Compound & Space group & System & Functional & Remark & Result \\
\hline
C31H24N9O & P1 & - & r2SCAN+rVV10 & - & volume 10.2 Å3/atom \\
Ti(CO$_3$)$_2$ & P2$_1$/c, No. 14 & - & r²SCAN & - & phonon entropy at 50 K 11.7 J/(mol K) \\
Pb4ZrTi3O12 & I4mm & Ti vacancy, site 2a at 0 0 0.77 & r2SCAN with HSE06 band edges & - & (0/4-) thermodynamic transition level above the valence band edge 0.61 eV; (0/4-) thermodynamic transition level below the conduction band edge 2.72 eV \\
KAuS$_5$ & Ibam, No. 72 & 197Au nuclear gamma resonance (NGR) spectrum & r²SCAN & - & Mössbauer quadrupole splitting of gold -5.21 mm/s; electric field gradient V$_{zz}$ at Au -48.9 ×10²¹ V/m²; η$_Q$(Au) 0.14 \\
sillenite Bi$_{12}$SiO$_{20}$ (110)/tetragonal AlGaAs$_2$ (112) [zincblende (110)] heterojunction & - & - & r2SCAN+rVV10 with HSE06 band edges & this method missed its lab check & band offset CBM(Bi$_{12}$SiO$_{20}$) − CBM(AlGaAs$_2$) -0.58 eV \\
rhombohedral BaTiO$_3$ & - & Co substituting for Ba (CoBa), in the growth that favours it most & r2SCAN with HSE06 band edges & - & ΔH$_f$ (E$_F$ = E$_{VBM}$ + E$_g$/2) 1.75 eV \\
Cs$_2$Mn$_3$ScF$_{12}$ & R$\bar{3}$m, No. 166 & - & r2SCAN + spin-orbit coupling & - & local orbital moment on Mn for spin quantisation along the c axis -0.013 μB; m$_{orb}$(Mn) for M ∥ a -0.003 μB \\
CaNi$_5$ & P6/mmm, No. 191 & - & r2SCAN + spin-orbit coupling & - & magnetocrystalline anisotropy energy per unit volume 0.86 MJ/m³; magnetic anisotropy ΔE 0.086 meV per magnetic atom; anisotropy field 5.9 T; magnetic hardness parameter κ 2.82; theoretical limit of the magnetic energy product (BH)_max 27 kJ/m³ \\